## Cu substituting for Al at the Σ3 (112)[1-10] symmetric tilt grain boundary in CsCl-type RuAl, 1.15 solute atoms per nm²
RPBE results
remark: not checked against measurements; a lower, rearranged form isn't counted
most-stable-site segregation energy, bulk RuAl same-site reference, negative when bound: -0.34 eV